Computed values

According to harmonic transition-state theory on RPBE//rev-vdW-DF2, the decomposition of surface-bound MoO₂F₂ to surface-bound MoO₂F and F on Mo(110) with 10.7 coadsorbed H atoms per nm² (simulation cell of 1.12 nm² in the surface plane) (remark: may be too fast, as any rise to the separated fragments isn't counted) has a 200 °C forward rate constant, log10(k/s⁻¹) of 7.6, a 300 °C forward rate constant, log10(k/s⁻¹) of 8.6, a 400 °C forward rate constant, log10(k/s⁻¹) of 9.3 and a log₁₀ of the reaction probability per gas-surface collision at 300 °C, without blocking by the layer of 0.0.